{"formula": "O interstitial near the m-HfO₂(001)/a-SiO₂ interface", "case": "within amorphous SiO₂, 5.5 Å off interface 1, attached to 1 O in charge state q = +2, to 2 Si in charge state q = -2", "xc": "HISS", "remark": "one site in one model; shallow levels aren't counted; includes a wider rearrangement of the stack; the defect moves or rebonds away from this site; its depth differs with its charge", "stable charge with the Fermi level at the VBM of monoclinic HfO2 [e]": 2, "stable charge with the Fermi level at the CBM of monoclinic HfO2 [e]": -2}